Q: What does r2SCAN give for Mo3Al (Pm-3n) (Cr3Si-type structure, in tension along [100], other stresses relaxed)?
A: The strain energy (at 15% tensile strain) is 294.9 meV/atom and the strain energy (at 17.5% tensile strain) is 378.1 meV/atom.